First-principles data

Within DFT (LDA), AlRb₃F₆ (space group I4/mmm) is found to have a mean electron mass of 0.51 m_e.
Within DFT-PBEsol, Ta₂TiCr₂C₅ (space group R3m) is found to have an energy of formation of -0.39 eV/atom.
Within DFT (LDA), C₅RuSe₅ (space group C2/c) (pressurized to 4 GPa) is found to have a hole mass (harmonic mean over directions) of 1.009 m_e.
Within DFT-r2SCAN, thallium monosulfide (space group I4/mcm) (at the lattice parameters of TlSe) is found to have a mean distance to the nearest neighbour of 2.826 Å and a mean distance from the S site to its 2 nearest neighbours of 2.593 Å.
Within DFT-r2SCAN, AuTaCl6 (space group R-3) is found to have an energy of formation of -1.15 eV/atom.
Within DFT-PBEsol, sodium hexafluoroiridate(IV) (space group P3̄1m) (pressurized to 7.5 GPa) is found to have a density of states within about 0.2 eV of the Fermi level of 0.811 states/eV per atom, a spin polarisation near the Fermi level of -97.86 % and a largest spin moment on one atom of 0.544 μB.
Mg₄SSe₂Te (space group Pmm2) (pressurized to 2 GPa) was studied in DFT (LDA), where its calculated smallest direct gap equals 2.034 eV.
Within MACE-MPA-0 (machine-learned potential), NiScO₃ (space group R3c) is found to have an elastic constant C11 of 114.2 GPa, an elastic constant C12 of 289.0 GPa, an elastic constant C13 of 90.76 GPa, an elastic constant C33 of 148.6 GPa and an elastic constant C44 of -25.33 GPa.
Cu₂Pt₃Ba (space group P6/mmm) (uniaxially strained by +2.4% along [0001], zero transverse strain) was studied in DFT (LDA), where its density of states within about 0.2 eV of the Fermi level equals 0.454 states/eV per atom, its energy relative to the unstrained cell equals 7.438 meV/atom and its uniaxial stress, positive in tension equals 5.942 GPa.
Within PET-OMat-S (machine-learned potential), AgDyLa₂ (space group I4/mmm) is found to have a volume of 30.8 Å³/atom.
Within evGW0@r2SCAN, Ge₂Bi₂S₅ (space group Cm) is found to have a calculated band gap of 0.90 eV.
Within MS2, AlCuSc₂O₅ (space group P3m1) (at the lattice parameters of Sc₂CuGaO₅) (remark: doubtful: the gap is so narrow that the bands may be crossed or inverted) is found to have a calculated band gap of 0.11 eV.
hexagonal lithium peroxide (space group P6₃/mmc) was studied in MACE-MPA-0 (machine-learned potential), where its elastic constant C44 equals 37.98 GPa, its Poisson's ratio (Hill average) equals 0.246, its longitudinal speed of sound in a polycrystal equals 8.156 km/s, its transverse speed of sound in a polycrystal equals 4.736 km/s and its elastic Debye temperature equals 761.2 K.
Within EV93, MgCaSi₂P₄ (space group I4̄) is found to have a mean electron mass of 0.37 m_e.
MoTa (space group C2/m) was studied in HSEsol, where its density of states within about 0.2 eV of the Fermi level equals 0.530 states/eV per atom.
carbon dioxide-III (space group Cmce) was studied in rVV10, where its calculated smallest direct gap equals 6.767 eV.